Formula & Symmetry & Method & Result \\
\hline
KBaYBr6 & P-31c & r²SCAN+rVV10 & mean electron mass 3.40 m_e \\
Au$_{8}$ZnIn$_{2}$ & Immm & HSE06 & computed band gap 0.0 eV \\